Calculated properties

HSE gives Ru(Nb) in GdNbO4 (gadolinium niobate) (space group C2/c) (on 1 of 4 sublattice sites) a highest spin magnetic moment among all atomic sites of 6.944 μB.